compound  system  method  remark  result
bare (111) face of copper  reaction C4H11O3Si* + H2O → Si(nBu)(OH)3 + OH* at a full inhibitor layer of butyltrihydroxysilane (bound by Si(nBu)(OH)3 → SiC4H11O3* + ½ H2; 5.4 per nm²), cell footprint 1.48 nm²  optB88-vdW//r²SCAN+rVV10  r2SCAN+rVV10 missed its lab check on layers' densities and losses  energy change of reaction from isolated reactants to adsorbed products 0.36 eV; reaction energy between isolated reactants and isolated products 1.59 eV; gaseous product desorption energy 1.23 eV
native oxide of Co metal (wurtzite CoO(0001) model, 5.7 bridging OH groups per nm²)  reaction C6H11O* + H* → C6H12O at a full inhibitor layer of 3-hexyne (bound by hexyne + H* → C6H11*; 2.8 per nm²), cell footprint 1.40 nm²  r²SCAN+rVV10  this method missed its lab check on layers' densities and losses; the saddle may be that of another motion  activation energy barrier 1.76 eV
distorted bare cubic TaN(100) surface  reaction Hf(NMe2)4 → C8H23HfN4* + H* (by C-H scission, on the surface's metal atoms; Hf(NMe2)4 = tetrakis(dimethylamido)hafnium) at a full inhibitor layer of bis(dimethylamino)dimethylsilane (bound by SiMe2(NMe2)2 → SiC4H12N* + C2H6N*; 1.3 per nm²), cell footprint 1.54 nm²  optB88-vdW//r²SCAN+rVV10  not checked against measurements; a product has no bond to the surface, and might desorb; its electronic state is in doubt; the ideal slab's distortion is peculiar to this cell  energy change of reaction from isolated reactants to adsorbed products -0.05 eV
β-Si3N4(0001) with 6.0 × 10¹⁴ cm⁻² OH and 6.0 × 10¹⁴ cm⁻² NH  reaction O-H* + Ru(C6H6)(chd) → O-Ru(C6H6)(chd·H)* (Ru(C6H6)(chd) = (benzene)(1,3-cyclohexadiene)ruthenium), 1.50 nm² slab cell, gas phase at 10 Pa  transition-state theory on HSE06-D3(BJ)//r²SCAN+rVV10  r2SCAN+rVV10 missed its lab check on sticking probabilities; a lower path may exist; the saddle may be that of another motion; the slab has a lower form  Arrhenius activation energy of the reaction from the adsorbed state at 250 °C 0.82 eV; log10(k/s⁻¹) from the adsorbed state at 250 °C 4.6; log10(k_−1/s⁻¹) for the reverse step at 250 °C 12.0; log10 of the forward turnover frequency in s⁻¹ at 250 °C, neglecting the reverse reaction -2.9
Si0.5Ge0.5(100)-(2×1), with one H on each dimer atom  reaction MoO2Cl2 → MoO2Cl2* (in which the surface's Ge-Si bond parts), 1.22 nm² cell, gas at 10 Pa  transition-state theory on rev-vdW-DF2//r²SCAN+rVV10  this method missed its lab check on sticking probabilities; a spin crossing wasn't calculated; a structure isn't fully relaxed; one random arrangement of the alloy; the product can fall back, so it assumes a further step that takes 1 s; with estimated vibrations  log10 of the net rate per site in s⁻¹ at 150 °C, for this reaction in the absence of competing ones -6.9; log10 of the net rate per site in s⁻¹ at 250 °C, for this reaction in the absence of competing ones -5.7; log10 of the net rate per site in s⁻¹ at 350 °C, for this reaction in the absence of competing ones -6.0; log10 of the net rate per site in s⁻¹ at 450 °C, for this reaction in the absence of competing ones -6.9
clean TiN(100) surface  MoCl5 adsorbed on a full inhibitor layer of benzenethiol (bound by PhSH → C6H5S* + ½ H2; 2.8 per nm²), cell footprint 1.78 nm²  r²SCAN+rVV10  -  smallest separation between an Mo atom of the molecule and an S atom of an inhibitor 2.50 angstrom; precursor Mo height above the top non-hydrogen atom of the undisturbed layer -1.8 angstrom; adsorbate net charge from Bader analysis -1.25 e
bare (0001) face of ruthenium  reaction Ru(tmm)(CO)3 → Ru(tmm)(CO)2* + CO* (Ru(tmm)(CO)3 = tricarbonyl(trimethylenemethane)ruthenium) at a full inhibitor layer of butyltrihydroxysilane (bound by Si(nBu)(OH)3 → SiC4H11O3* + ½ H2; 5.1 per nm²), cell footprint 1.57 nm²  r²SCAN+rVV10  not checked against measurements; a structure isn't fully relaxed; from a constrained structure, not a true saddle; the inhibitors move aside, over an unknown barrier  apparent activation energy relative to the separated reactants 5.24 eV; ΔE‡ (from the adsorbed state) 5.65 eV; ΔE‡ shift of the TS level by the inhibitor (inhibited − uninhibited, best site on each) 9.17 eV
alpha-cristobalite SiO2(101) with 4.9 surface hydroxyls per nm² present as single silanols  reaction O-H* + HfCl4 → O-HfCl3* + HCl at a full inhibitor layer of (dimethylamino)trimethylsilane (bound by SiMe3(NMe2) + H* → SiC3H9* + C2H7N; 2.5 per nm²), less one molecule per cell,, 1.63 nm² slab cell, gas phase at 10 Pa  transition-state theory on HSE06-D3(BJ)//r²SCAN+rVV10  not checked against measurements; from a constrained structure, not a true saddle; with estimated vibrations  log10 of the net rate per site in s⁻¹ at 150 °C, for this reaction in the absence of competing ones 4.1; log10 of the net rate per site in s⁻¹ at 250 °C, for this reaction in the absence of competing ones 3.9; log10 of the net rate per site in s⁻¹ at 350 °C, for this reaction in the absence of competing ones 3.4
amorphous MoO3 with 4.1 OH per nm² (a model of molybdenum's native oxide), carrying the product of O-H* + Ru(tmm)(CO)3 → O-Ru(CO)3(tmm·H)*  reaction Ru(CO)3(tmm·H)* + H2 → RuH(CO)3* + tmm·H2, cell footprint 1.46 nm²  rev-vdW-DF2//r²SCAN+rVV10  not checked against measurements; one patch of a glass that a learned potential made  ΔE‡ (from the adsorbed state) 1.43 eV; apparent activation energy relative to the separated reactants 1.20 eV; energy change of reaction from isolated reactants to adsorbed products -0.33 eV; reaction energy between isolated reactants and isolated products 0.39 eV; gaseous product desorption energy 0.72 eV
a-HfO2 (6.7 OH/nm²)  reaction O-H* + GaCl3 → O-GaCl2* + HCl at a full inhibitor layer of (dimethylamino)trimethylsilane (bound by SiMe3(NMe2) + H* → SiC3H9* + C2H7N; 2.5 per nm²), cell footprint 1.19 nm²  r²SCAN+rVV10  not checked against measurements; one patch of a glass that a learned potential made  reaction energy between isolated reactants and isolated products -0.57 eV
bare (110) face of tungsten  reaction MoO2Cl2 → MoO2Cl* + Cl* at a full inhibitor layer of butanethiol (bound by BuSH → C4H9S* + ½ H2; 6.1 per nm²), less one molecule per cell,, cell footprint 1.48 nm²  optB88-vdW//r²SCAN+rVV10  not checked against measurements; the inhibitors move aside, over an unknown barrier; the reference layer relaxed to a lower form  energy change of reaction from isolated reactants to adsorbed products -3.52 eV
disordered RuO2 layer on Ru(0001), with 3.8 OH per nm² (a model of ruthenium's native oxide), carrying the product of O-H* + Ru(tmm)(CO)3 → O-Ru(CO)3(tmm·H)*  reaction Ru(CO)3(tmm·H)* + H2 → RuH(CO)3* + tmm·H2, 1.57 nm² cell  rev-vdW-DF2//r²SCAN+rVV10  not checked against measurements; its electronic state is in doubt; one patch of a glass that a learned potential made  energy change of reaction from isolated reactants to adsorbed products -0.61 eV; reaction energy between isolated reactants and isolated products 0.73 eV; annealed-surface reaction energy, separated reactants to separated products 0.25 eV; gaseous product desorption energy 1.33 eV
adsorbate-free (010) face of NiSi (Miller indices referred to the Pnma cell with b shortest)  bis(ethylcyclopentadienyl)ruthenium adsorbed on a full inhibitor layer of aniline (bound by aniline → C6H6N* + H*; 2.7 per nm²), less one molecule per cell,, 1.13 nm² slab cell, gas phase at 10 Pa  transition-state theory on optB88-vdW//r²SCAN+rVV10  not checked against measurements; crowded by its periodic images; the slab has a lower form; with estimated vibrations  log10 of the equilibrium fractional coverage by the intact molecule at 250 °C, ignoring reactions -0.9
Cu2O(100) with 5.6 bridging OH per nm² (a model of copper's native oxide)  reaction O-[C6H11]* + Ru(EtCp)2 → O-Ru(EtCp)* + [C6H11]EtCp (Ru(EtCp)2 = bis(ethylcyclopentadienyl)ruthenium) at a full inhibitor layer of 3-hexyne (bound by hexyne + H* → C6H11*; 2.8 per nm²), 1.43 nm² cell, gas at 10 Pa  transition-state theory on rev-vdW-DF2//r²SCAN+rVV10  not checked against measurements; from a constrained structure, not a true saddle; with estimated vibrations  log10(k/s⁻¹) from the adsorbed state at 250 °C -34.0
(0001) face of 4H-SiC with a single hydrogen atom on every outermost silicon  reaction Si-H* + Ru(tmm)(CO)3 → Si-Ru(CO)3(tmm·H)* (Ru(tmm)(CO)3 = tricarbonyl(trimethylenemethane)ruthenium), 0.98 nm² slab cell, gas phase at 10 Pa  transition-state theory on optB88-vdW//r²SCAN+rVV10  r2SCAN+rVV10 missed its lab check on sticking probabilities; on the hexagonally stacked one of this polytype's two terraces; the product can fall back, so it assumes a further step that takes 1 s; with estimated vibrations  log10 of the net rate per site in s⁻¹ at 150 °C, for this reaction in the absence of competing ones -20.2; log10 of the net rate per site in s⁻¹ at 250 °C, for this reaction in the absence of competing ones -16.4; log10 of the net rate per site in s⁻¹ at 350 °C, for this reaction in the absence of competing ones -13.8; log10 of the net rate per site in s⁻¹ at 450 °C, for this reaction in the absence of competing ones -13.0
a-Al2O3 (7.2 OH/nm²)  reaction O-H* + MoO2(acac)2 → O-MoO2(acac)* + Hacac (MoO2(acac)2 = bis(acetylacetonato)dioxomolybdenum) at a full inhibitor layer of aniline (bound by aniline + OH* → C6H6N* + H2O; 4.5 per nm²), 1.11 nm² slab cell, gas phase at 10 Pa  transition-state theory on optB88-vdW//r²SCAN+rVV10  not checked against measurements; a surface atom is drawn up, over an unknown barrier; crowded by its periodic images; from a constrained structure, not a true saddle; one patch of a glass that a learned potential made; the final products' energy is unknown; the slab has a lower form; with estimated vibrations  log10 of the net rate per site in s⁻¹ at 150 °C, for this reaction in the absence of competing ones -56.2; log10 of the net rate per site in s⁻¹ at 250 °C, for this reaction in the absence of competing ones -46.4; log10 of the net rate per site in s⁻¹ at 350 °C, for this reaction in the absence of competing ones -39.6